Simulation summary

Calculations on an O atom (in C6H15O3Si; bonded to C and Si, and to Mo of the surface) of reacted Si(OEt)4 (split into C6H15O3Si (on Mo and O) and C2H5O (on Mo)) on Mo(110) with half a monolayer of O adsorbed at three-fold hollows in a (2×1) pattern (areal coverage of 0.89 per square nanometer) with r2SCAN+rVV10 (remark: other products may be lower) yield a d_O-C of 1.46 angstrom, a d_O-Si of 1.67 angstrom, an O–Mo bond length to the surface of 2.35 angstrom and a vertical distance above the highest heavy atom of the adsorbate-free surface of 1.2 angstrom. Calculations on an O atom (in C2H3O2; bonded to C, and to Hf of the surface) of reacted acetic acid (split into C2H3O2 (on Hf) and H (on O)) on hydroxylated monoclinic HfO2(001), with 7.6 bridging OH per nm² (coverage 0.95 per nm²) with r2SCAN+rVV10 (remark: other products may be lower) yield a d_O-C of 1.28 angstrom, an O–Hf bond length to the surface of 2.16 angstrom and a vertical distance above the highest heavy atom of the adsorbate-free surface of 0.9 angstrom. Calculations on an O atom (bonded to C, and to 2 W of the surface) of intact adsorbed EtCOOH on bare W(110) (coverage 0.88 per nm²) with r2SCAN+rVV10 yield a d_O-C of 1.45 angstrom, a minimum O–W bond distance to the substrate of 2.11 angstrom, a longest O–W(surf) bond length of 2.17 angstrom and a vertical distance above the highest heavy atom of the adsorbate-free surface of 1.6 angstrom. With r2SCAN+rVV10, we obtain for an O atom (bonded to C) of gaseous carbonyl sulfide (COS) (molecule in vacuo) a d_O-C of 1.16 angstrom. Calculations on an O atom (bonded to C and Ti; one of 2 alike) of intact adsorbed Ti(OMe)4 on bare Si(100) in the p(2×2) buckled-dimer reconstruction (areal coverage of 0.85 per square nanometer) with r2SCAN+rVV10 yield a d_O-C of 1.40 angstrom, a d_O-Ti of 1.78 angstrom and a vertical distance above the highest heavy atom of the adsorbate-free surface of 3.0 angstrom. With r2SCAN+rVV10, we obtain for an O atom (bonded to C, and to Ir of the surface) of intact adsorbed HCOOH on Ir(111), with a quarter layer of O in fcc hollows (2×2) (coverage 0.98 per nm²) a d_O-C of 1.23 angstrom, an O–Ir bond length to the surface of 2.14 angstrom and a vertical distance above the highest heavy atom of the adsorbate-free surface of 0.9 angstrom. Calculations on an O atom (bonded to C and Al) of intact adsorbed AlMe2(OiPr) on α-cristobalite SiO2(101) surface with 2.4 OSi(CH3)3 and 2.4 OH groups per nm² (areal coverage of 0.61 per square nanometer) with r2SCAN+rVV10 (remark: one of several forms of this termination) yield a d_O-C of 1.41 angstrom, a d_O-Al of 1.72 angstrom and a vertical distance above the highest heavy atom of the adsorbate-free surface of -0.4 angstrom. Calculations on an O atom (bonded to C, and to Al of the surface) of intact adsorbed acetic acid on AlN(10-10) (clean surface) (areal coverage of 1.08 per square nanometer) with r2SCAN+rVV10 (remark: at best metastable, as a reacted form is lower) yield a d_O-C of 1.41 angstrom, an O–Al bond length to the surface of 1.76 angstrom and a vertical distance above the highest heavy atom of the adsorbate-free surface of 1.7 angstrom.